First-principles data

With DFT-PBEsol, we obtain for randomly placed Al atoms on Mo sites in Al5Mo (space group R-3c) (6.2 per 100 lattice sites, or 38% of the Mo sites) a smallest nearest-neighbour separation between molybdenum atoms of 4.83 angstrom, a shortest Mo–Al distance of 2.67 angstrom and a smallest nearest-neighbour separation between aluminum atoms of 2.69 angstrom.